Computed values

CuMg5O6 [C2/m] / HSE06 (remark: without scattering by spins) / κ$_{ph}$(300 K) along a from HSE06 Boltzmann transport calculations 13.03 W m-1 K-1 / κ$_{ph}$,b (300 K, HSE06 BTE) 14.54 W m-1 K-1 / lattice part of the thermal conductivity parallel to c at 300 K (Boltzmann transport theory, HSE06 hybrid DFT) 12.84 W m-1 K-1 / isotopically pure mean κ$_L$ at 300 K (HSE06, BTE) 14.09 W m-1 K-1 / lattice contribution to the thermal conductivity at 300 K, maximum over all directions (Boltzmann transport, HSE06) 14.69 W m-1 K-1